First-principles data

Within PBEsol ΔSCF on HSE06 geometries, a Si atom (bonded to 3 O at 1.61 to 1.65 Å and 1 C at 1.82 Å; 1.3 Å from the defect's centre; 0.4 Å into the amorphous SiO2 from the interface) at a Si vacancy (charge -2; 0.7 Å into the 4H-SiC from the interface) in a stack of SiO2 on 4H-SiC(11-20) (remark: atoms' shifts narrowly missed their lab check; one small model of the interface; atoms move off their sites; not converged with the cell's size; the frozen core made Si's shifts 12% too large in test molecules; includes this model's interface dipole) is found to have a Si 2p core-level shift relative to the mean binding energy inside defect-free 4H-SiC of 0.42 eV, an initial-state contribution to the Si 2p core-level shift relative to the mean line position inside defect-free 4H-SiC of -0.42 eV and a final-state term of ΔBE(Si 2p) vs. avg. BE inside defect-free 4H-SiC of 0.84 eV.
The Zn_Ga–Si_Ga complex in CuAu-type InGaAs₂ (In and Ga in alternate (001) planes (the real alloy is mostly random), charge 0, atom: Si with 4 As at 2.37 to 2.41 Å, part of the defect) was studied in HSE06 ΔSCF on r²SCAN geometries (remark: such values missed their lab check; one k-point can split like atoms by about 0.3 eV; the frozen core may make Si's shifts 10 to 20% too large), where its Si 2p core-level binding energy shift relative to substitutional Si on the Ga site in charge state +1 equals -0.27 eV.
Within r²SCAN ΔSCF on HSE06+D3(BJ) geometries, a Si atom (bonded to 4 O at 1.55 to 1.66 Å; 1.6 Å from the defect's centre; 2.4 Å into the amorphous SiO2 from the interface) at an O dangling bond (backed by one Si) (charge -1; 1.5 Å into the amorphous SiO2 from the interface) in a stack of monolayer MoS₂ capped with amorphous SiO₂ (remark: atoms' shifts narrowly missed their lab check; one small model of the interface; the frozen core made Si's shifts 12% too large in test molecules) is found to have a defect-induced shift in the Si 2p binding energy of the same atom of -2.21 eV.
A Si atom (bonded to 3 Si at 2.41 to 2.52 Å; 1.8 Å from the defect's centre; 8.4 Å into the Si from the interface) at a Si vacancy (charge -1; spin moment 1 μB; 7.6 Å into the Si from the interface) in a stack of SiO₂ on silicon(001) strained 1.5% in biaxial tension was studied in r²SCAN ΔSCF on HSE06 geometries (remark: atoms' shifts narrowly missed their lab check; one small model of the interface; the mean of any spin-split line; the frozen core made Si's shifts 12% too large in test molecules), where its Si 2p BE shift (zero at the mean line inside defect-free Si) equals 0.04 eV.
A Si atom (bonded to 1 P at 2.29 Å and 3 Si at 2.36 to 2.44 Å; bonded to the added P; 1.7 Å into the Si from the interface) at a Si dangling bond (backed by three Si) with P in place of the Si (charge 0; 0.7 Å into the Si from the interface) in a stack of Al2O3 on Si(001) was studied in PBEsol ΔSCF on HSE06 geometries (remark: atoms' shifts narrowly missed their lab check; one small model of the interface; the frozen core made Si's shifts 12% too large in test molecules), where its Si 2p BE shift (zero at the mean line inside defect-free Si) equals 0.42 eV, its initial-state component of the Si 2p binding-energy shift, referenced to the average peak position inside the pristine silicon equals 0.41 eV and its total minus initial-state Si 2p binding energy shift, both relative to the interior average of the defect-free Si equals 0.01 eV.
Within HSE06 ΔSCF, a Si atom (bonded to 4 Si at 2.37 to 2.40 Å; 6.7 Å from the defect's centre; 1.6 Å into the Si from the Si/SiO2 interface at the channel's upper face) at interstitial H (charge -1; 2.7 Å into the amorphous SiO2 from the SiO2/ZrO2 interface nearest the channel's upper face) in a stack of ZrO₂/SiO₂/Si(001) (remark: atoms' shifts narrowly missed their lab check; one small model of the interface; the frozen core made Si's shifts 12% too large in test molecules) is found to have a defect-induced shift in the Si 2p binding energy of the same atom of -0.03 eV.
Pt_Si in β-Si₃N₄ (charge -2, atom: Si with 4 N at 1.69 to 1.80 Å and 1 Pt at 2.42 Å, 2.4 Å from the defect) was studied in r²SCAN ΔSCF (remark: such values missed their lab check; the ground state's spin is unsure; the frozen core may make Si's shifts 10 to 20% too large), where its Si 2p binding energy shift with respect to the pristine bulk equals -1.62 eV, its initial-state component of the silicon 2p XPS chemical shift, referenced to the defect-free host equals -1.39 eV and its core-hole screening component of the silicon 2p XPS chemical shift vs. the defect-free crystal equals -0.23 eV.